Calculated properties

crystal; system; method; remark; result
Ir(CH2CHCH2)(CO)3* → Ir(CH2CHCH)(CO)3* + H* on Ir(111) precovered with 5.6 CO/nm²; 1.61 nm² of surface per periodic cell; optB88-vdW//rev-vdW-DF2; "the same calculation in rev-vdW-DF2 missed its lab check on clean surfaces' barriers; the barrier may be far too high, as the path may not begin at the reactant's lowest pose"; "ETS − E(gas-phase reactant) -2.19 eV; TS energy shift, covered minus clean surface, gas-referenced 0.83 eV"
MoO2F2* → MoOF2* + O* on Mo(110) precovered with 10.7 O/nm²; 1.12 nm² of surface per periodic cell; rev-vdW-DF2; "this method missed its lab check on clean surfaces' barriers; the layer has a lower arrangement that the search missed; the barrier may be far too high, as the path may not begin at the reactant's lowest pose; the layer rearranges into a higher form than its reference, and a lower one may exist"; ETS − E(gas-phase reactant) -1.57 eV
the reaction Al(CH3)3* → Al(CH3)2* + CH3* on Ru(0001) precovered with 2.5 acac per nm²; 1.59 nm² cell, acac: acetylacetonate; optB88-vdW//rev-vdW-DF2; "the same calculation in rev-vdW-DF2 missed its lab check on clean surfaces' barriers; the barrier may be too low, as DFT didn't follow the whole path; any barrier to entering the layer is left out; the saddle is mainly another motion than the bond's breaking"; ETS − E(gas-phase reactant) -1.07 eV